Simulation summary

When the reaction AlCl3 → AlCl2* + Cl* (dissociative adsorption) on Al(111) surface, no adsorbates or surface termination groups (1.10 nm² surface cell) is calculated with r²SCAN+rVV10, the d(Al–Cl) at the TS (bond cleaved) is 3.43 Å and the lower bound on ν‡ (imaginary mode, absolute value) is 32 cm^-1.